First-principles data

| Compound | Symmetry | experiment | Functional | G-modulus [GPa] | Young's modulus E [GPa] |
|---|---|---|---|---|---|
| rock-salt TiN | Fm-3m | shear modulus = 173 GPa (Brillouin scattering), Young's modulus = 350 GPa | r2SCAN | 202 | 495 |
| γ-Ba4Ta2O9 | #176 | - | r2SCAN | 35 | 91 |
| tetragonal MnFeGa2 | #123 | - | r2SCAN | 64 | 164 |
| orthorhombic Cu3GeSe4 | #31 | - | r2SCAN | 26 | 70 |
| tetragonal ordered Mg0.5Cd0.5S | #115 | - | r2SCAN+rVV10 | 18 | 50 |
| monoclinic ZnBeSi2N4 | #7 | - | r2SCAN | 150 | 368 |
| tetragonal LuNi2Ge2 | #139 | - | r2SCAN+rVV10 | 53 | 140 |
| melilite-type Sr2CoGe2O7 | - | - | r2SCAN+U | 35 | 92 |
| rhombohedral Mg2Pt3Si | #166 | - | r2SCAN | 73 | 192 |
| tetragonal Ta3Ge | #86 | - | LDA | 84 | 224 |
| B2 OsAl | - | - | r2SCAN | 133 | 341 |
| monoclinic Sc3Te2Se2 | #12 | - | r2SCAN | 34 | 86 |